crystal, symmetry, system, theory, remark, surface energy σ [J m-2], measured
VTaC2(110) surface, P4/mmm, 4.4 Å thick layer, SevenNet-0 (machine-learned potential), -, 1.2, -
ordered Cd0.25Zn0.75O(11-20) surface, P3m1, 6.7 Å thick layer, SevenNet-l3i5+D3(BJ) (machine-learned potential), -, 1.0, -
titanium(IV) oxide(B), C2/m, "(001) facet, 12.5 Å thick layer", rigid-ion Morse (force field), -, 0.7, "TiO2 (rutile, P42/mnm): mean surface energy 2.2 J/m² (surface enthalpy)"
rock-salt InN, Fm-3m, "(001) surface, 11.6 Å film", WC, doubtful: it includes the strain energy of another functional's geometry, 0.9, -
CsVBr3, P63/mmc, "(11-20) surface, 14.9 Å film", GGA-PBE, not the ground state; doubtful: it includes the strain energy of another functional's geometry, 0.2, -
ordered W0.5Mo0.5Si2(010) surface, Cmmm, 11.7 Å thick layer, PET-OMat-S (machine-learned potential), -, 2.2, -
Ag (metallic silver), Fm-3m, "(111) facet, 9.6 Å thick layer", GGA-PBEsol, doubtful: it includes the strain energy of another functional's geometry, 1.0, Ag (Fm-3m): mean surface energy 1.086 J/m²
ordered CdSe0.2Te0.8(11-20) surface, R3m, 9.2 Å thick layer, bond-order (force field), -, 0.6, -
Nb2W3Mo2, C2/m, "(100) surface, 14.8 Å film", GGA-PBEsol, doubtful: it includes the strain energy of another functional's geometry, 3.4, -
CoPtSi4, R-3m, "(11-20) surface, 3.9 Å film", GGA-PBE, -, 1.3, -
VNbS4, Cmmm, "(100) surface, 8.2 Å film", SevenNet-0 (machine-learned potential), -, 0.1, -
PdNi3(110) surface, Pmmm, 6.2 Å thick layer, GGA-PBEsol, -, 2.0, -
TiCu(110) surface, P4/mmm, 3.7 Å thick layer, GGA-PBE, doubtful: it includes the strain energy of another functional's geometry, 1.6, -
Ge2Sb2Te5 (GST225), Cm, "(010) facet, 6.1 Å thick layer", PET-OMat-S (machine-learned potential), -, 0.1, -
NiCu6(100) surface, C2/m, 8.4 Å thick layer, EAM (force field), -, 2.2, -
γ′-Cu3Al(100) surface, -, 6.3 Å thick layer, PET-OMAD-S (machine-learned potential), -, 1.5, -